Calculated properties

wurtzite AlN, K atom occupying an Al lattice site, spin-polarized, total moment 1 μB at charge state -1 and 0 μB at charge state -2 | HISS (remark: such values missed their lab check) | luminescence band width at 0 K for capture of an electron by the defect with charge -1 0.56 eV | full width at half maximum of the emission band at 0 K for hole capture at charge -2 0.55 eV
H-covered Si(001)-2×1, strained by −1.5% in its plane, reaction H* + H* → H2(g) (recombinative desorption; both atoms leave one Si atom) with both atoms from the first of two neighbouring top atoms that aren't dimerised (SiH-H and SiH-H), 2.29 nm² cell | r²SCAN+rVV10 (remark: not checked against measurements; includes a rearrangement after desorption) | energy needed to release the adsorbed product into the gas phase -0.23 eV
surface reaction cyclo[CH(SiI)CHCHCHCH](ads) → cyclo[CH(Si)CHCHCHCH](ads) + I(ads) on ScSi(010) with Sc/Si termination (cell with c < a < b) | harmonic transition-state theory on optB88-vdW//rev-vdW-DF2 (remark: the same calculation in rev-vdW-DF2 missed its lab check on barriers) | log10 of the forward rate constant in s⁻¹ at 200 °C 11.6 | log10 of the forward rate constant in s⁻¹ at 300 °C 11.7 | log10 of the forward rate constant in s⁻¹ at 400 °C 11.8 | log10 of the backward rate constant in site⁻¹ s⁻¹ at 300 °C and unit coverages -3.1
PtAl2 (space group Fm-3m), Pd diffusion via vacancies, at an Al lattice site with a paired Al vacancy, rich limits bounded by the pure elements or by spontaneously forming vacancies, no competing compounds included | r2SCAN (remark: this method missed its lab check; diffusion in real samples may be far faster) | activation energy of diffusion with equilibrium vacancies, Pt-rich 1.91 eV | activation energy of diffusion with equilibrium vacancies, Al-rich 3.36 eV
aqueous conversion of [Ge(H3SiO4)2(OH)4]²⁻ (octahedral, singlet, ligand bound by 2 O, protonated at O ×6) to [Ge(H2SiO4)2(OH)2]²⁻ (trigonal bipyramidal, singlet, ligand bound by 3 O, protonated at O ×4), balanced by liquid water; ligand, in any protonation state: silicate | PBE0-D3(BJ)/SMD//B3LYP-D4 with no outer waters (remark: not checked against measurements) | ΔG° at 25 °C 4.3 kJ/mol
the gas-phase dissociative ionization e⁻ + SnF4(PH3) → SnF3(PH3) + F⁺ + 2 e⁻ | CCSD(T)//ωB97X-D3(BJ) (remark: not checked against measurements) | minimum energy thermochemically required for the reaction at 0 K 22.16 eV
(NH2 + H)/GaN(10-10) at full coverage (one NH2 atop each surface Ga, one H atop each surface N), band of the antisymmetric N-H stretch of weakly hydrogen-bonded NH2 bonded to Ga and Hf (one mode per cell) at the reacting site after the step N-H* + HfCl4 → N-HfCl3* + HCl, supercell cross-section 1.0 nm² | PBEsol (remark: the product may have lower forms) | avg. bond length (stretching bonds) 1.031 Å
rutile SnO2 (space group P42/mnm), P atom occupying an O lattice site, charge state +3, off-site P (interstitial–vacancy-like), free-carrier scattering neglected, defect concentration 1×10²⁰ cm⁻³ | r²SCAN + T-matrix and Boltzmann transport (remark: this method missed its lab check on dopants that give free carriers) | average mass-only phonon-defect scattering rate at 1.5 THz 0.012 ns⁻¹ | average mass-only phonon-defect scattering rate at 2 THz 0.037 ns⁻¹ | average mass-only phonon-defect scattering rate at 3 THz 0.19 ns⁻¹ | average mass-only phonon-defect scattering rate at 4 THz 1.7 ns⁻¹ | average mass-only phonon-defect scattering rate at 6 THz 22 ns⁻¹ | average mass-only phonon-defect scattering rate at 8 THz 9.8 ns⁻¹
stack of HfO2 (monoclinic, (010) orientation) between TiN(001) electrodes with its oxygen content raised by 7.5 atoms/nm², Hf atom (bonded to 6 O at 2.06 to 2.19 Å; 2.5 Å from the defect's centre; 3.0 Å into the monoclinic HfO2(010) from the electrode's outer plane) at C on O's site (1.0 Å outside the electrode's outer plane) in a stack | r²SCAN ΔSCF (remark: atoms' shifts narrowly missed their lab check; one small model of the interface; includes a wider rearrangement of the stack; atoms move off their sites; the oxide's binding energies are probably too high) | ΔBE (Hf 4f, Fermi-referenced solid minus vacuum-referenced HfF4 gas) -8.87 eV
the gas-phase abstraction Ga(C2H5)3 + CH3 → Ga(C2H4)(C2H5)2 + CH4 | PBE0-D3(BJ)//ωB97X-D3(BJ) | ΔrH(298 K) -67.1 kJ/mol
monoclinic HfO2, complex formed by a Li interstitial and a La atom occupying a Hf lattice site, charge +1, spin 1/2, about C1 symmetry, nucleus: O with 1 Li at 2.02 Å, 2 Hf at 2.03 to 2.11 Å, 1 O at 2.13 Å and 1 La at 2.45 Å, 2.13 Å from the atom with the most spin | HSE06 | local p-channel spin population (PAW-sphere projection) 0.317 electrons
adsorbed CH3CH(CH3)NCCH3 → adsorbed CH3CH(CH3)NCCH2 + adsorbed H on η2-CuAl(001) with Al/Cu termination, lattice axes labelled so that b < c < a | rev-vdW-DF2 (remark: this method missed its lab check) | activation energy from the adsorbed reactant 1.09 eV
CF3C(O)2CHC(CF3)O/Ir(100) adsorption system | RPBE//rev-vdW-DF2 (remark: the same calculation in rev-vdW-DF2 missed its lab check) | formation energy w.r.t. H2O(g) + CH4(g) + HF(g) + H2(g) 12.64 eV
interstitial hydrogen close to the interface of a-HfO2 on 1L WSe2, on the a-HfO2 side, 5.6 Å from interface 2, bonds: 1 O at charge +1, 3 Hf at charge -1 | HISS (remark: one site in one model; the same calculation in HSE06 missed its lab check) | effective correlation energy U (negative for negative-U behavior), charge state 0 -3.79 eV
tetragonal BaTiO3 (space group P4mm), Cu atom occupying a Ti lattice site | HSE06 (remark: the perfect host is probably unstable at 0 K; not converged with the cell's size; less sure for a partly filled d or f shell; the host's gap is unsure; this method missed its lab check) | (2-/+) transition level above the valence band 0.53 eV | (2-/+) transition level below the conduction band 2.81 eV
Si2N2O, O primary knock-on atom (PKA), sinoite lattice with c < b < a, 2-fold Si-coordinated site, cell size 200 atoms, temperature 0 K, [-0.18 0.26 1] knock-on, 61° off the vector to a bonded neighbour, N atom 2.5 Å ahead with a lateral offset of 1.3 Å, one simulation with 18.8 eV transferred to the struck atom | r2SCAN (remark: not checked against measurements) | trajectory maximum of E_pot − E_pot(perfect crystal) 15.63 eV
zinc blende GaP, As atom occupying a Ga lattice site, ground-state configuration in each charge state | r2SCAN (remark: the same atoms are lower as another defect; not checked against measurements) | diagonal component of the isotropic elastic dipole tensor, P11 = P22 = P33 (charge state +2, EF at VBM, positive for lattice expansion) 2.8 eV
amorphous In-Zn-O with In:Zn = 1:3, O atom (bonded to 3 In and 1 Zn; 3.58 Å from the defect) at an O vacancy holding two H (charge 0; as two H on metals; the missing O was bonded to 1 In and 3 Zn; nearest metals In at 2.0 Å, Zn at 2.1 Å, Zn at 2.1 Å, Zn at 2.3 Å and In at 3.3 Å) | r2SCAN (remark: not checked against measurements; a learned potential made the glass; with the core hole its sign may differ) | initial-state oxygen 1s core-electron binding energy minus its mean value in the film without defects 0.04 eV | initial-state O 1s core-level shift (CLS) from the same atom's binding energy in the pristine structure 0.11 eV
W(110) clean surface, reaction SiH2* → SiH* + H* (further dissociation; following SiH4 → SiH3* + H* and then SiH3* → SiH2* + H*; the grafted Si is bonded to four W of the surface), periodic surface cell, 1.13 nm² | RPBE//r²SCAN+rVV10 (remark: not checked against measurements) | reaction energy -0.36 eV
amorphous InGaZnO4 with 6.9 OH/nm², band of the bend of OH bonded to Ga and In (the 2nd highest in wavenumber of 3 such; one mode per cell) at the reacting site before the step O-H* + AlMe3 → O-AlMe2* + CH4, supercell cross-section 1.2 nm² | PBEsol (remark: not checked against measurements; one small patch, and a learned potential made the glass; rough, from few k-points) | in-plane infrared intensity Ix + Iy per cell 130 km/mol
wurtzite Al0.67Sc0.33N(0001) thin-film capacitor with its top and bottom Pt(111) electrodes shorted together, thickness 8 cation planes, zigzag-ordered alloy, fcc Pt electrode strained to the film, abrupt single-domain model, Ga on every terminal cation site at the top interface, polarization oriented away from the top interface | r²SCAN+rVV10 (remark: not checked against measurements) | Ez in the film (+z along the out-of-plane polarization) 3.4 MV/cm
zircon-type HfSiO4, Fe atom occupying a Hf lattice site, charge -1, spin 5/2, about D2d symmetry, nucleus: Si with 4 O at 1.62 to 1.63 Å, 3.56 Å from the atom with the most spin, mean of 4 alike | HSE06 (remark: the isotropic part lacks core polarization) | ²⁹Si HFC Axx (principal value of smallest magnitude) -1.67 MHz | intermediate-magnitude principal value of the ²⁹Si hyperfine tensor -1.72 MHz | ²⁹Si HF tensor principal value Aii (largest in magnitude) -3.36 MHz
amorphous indium gallium zinc oxide with an atomic ratio of In:Ga:Zn = 1:1:4, Zn atom (neighbours O at 1.92, 2.00 and 2.12 Å; H at 1.63 Å; nearest metal Ga at 2.93 Å; 1.64 Å from the defect) at an O vacancy with one H 3.8 Å away (charge -1; as H on metal; the missing O was bonded to 1 In, 1 Ga and 2 Zn; the metals nearest to the vacant site are Zn at 1.6 Å, In at 1.6 Å, Zn at 2.1 Å, Zn at 2.4 Å and Ga at 2.9 Å) | r2SCAN (remark: not checked against measurements; a learned potential made the glass; it may ionize in a larger cell; metals trap two of the electrons, and in HSE06 such forms are almost never as stable as charge +1; without the cell's charged background, about 0.2 eV higher per unit of positive charge; with the core hole its sign may differ) | initial-state zinc 1s core-electron binding energy minus its mean value in the film without defects 0.83 eV | initial-state Zn 1s core-level shift (CLS) from the same atom's binding energy in the pristine structure 0.63 eV
cubic Sc2O3 (space group Ia-3), Zr on Sc's site next to a vacancy of O, in its lowest form at each charge | r2SCAN (remark: the supercell may bias an open shell's anisotropy; not checked against measurements) | lower bound over defect orientations of the formation energy change per unit tensile biaxial strain in the (001) plane, defect charge 0 -42 meV/% | max. slope of formation energy vs. (001) biaxial tensile strain across orientational variants of the defect, charge 0 -4 meV/% | strain derivative of the defect formation energy for uniaxial stress along [110] (tensile strain positive), charge state 0, minimum over defect orientations -28 meV/% | strain derivative of the defect formation energy for uniaxial stress along [110] (tensile strain positive), charge state 0, maximum over defect orientations 8 meV/%